Calculated properties

r2SCAN gives the neutral O vacancy in Ca$_2$AlCrO$_5$ (space group Ima2) (O-rich) a formation energy E$_f$ of 5.58 eV.
r²SCAN, against HSE06's band edges predicts that interstitial C in MgB$_7$ (space group Imma) has a donor depth below E$_c$ of 1.15 eV, an energy of the defect's acceptor level (E$_{VBM}$ = 0) of 1.05 eV and an energy separation between the deepest defect level and the nearest band edge of 1.05 eV.
r²SCAN+rVV10 predicts that monoclinic GdBr2Cl (space group #12) has a magnetization M of 0.00 μB/atom.
r2SCAN gives interstitial N in LaCu2Ga3 (space group P6/mmm) a binding energy E$_b$ of one inserted N atom of -0.32 eV, a volume occupied by a single inserted N atom of 12.1 Å³ and a net spin moment change of the simulation cell after inserting one nitrogen atom of 0.00 Bohr magnetons.
r2SCAN gives Pd$_6$Te(01$\bar{1}$2) surface (space group R$\bar{3}$m) a γ$_{surf}$ of 1.17 J m-2.
r2SCAN gives Zr$_4$PbC$_3$ (space group R$\bar{3}$m) an equilibrium crystal shape (ECS) elongation of 1, a flatness of the equilibrium crystal habit of 1.155, a Wulff-shape surface energy Σγ_hkl A$_{hkl}$/ΣA_hkl of 1.47 J m-2, a formation energy of a 5-nanometer particle of -0.694 eV atom⁻¹ and a sphericity of the Wulff shape of 0.85.
HSE06 (on a learned potential's structures, which DFT didn't relax again where its forces were small, with any size correction from that potential's own relaxations, and in HSE06's lattice) gives La$_4$Ti$_3$O$_{12}$ (space group R$\bar{3}$) (remark: here with no correction for the supercell's size) an O vacancy migration barrier for 3D diffusion (HSE06) of 0.80 eV.
PBE0 gives Ca$_2$LaAgF$_8$ (space group I4/mmm) a volume of 14.9 Å³ per atom.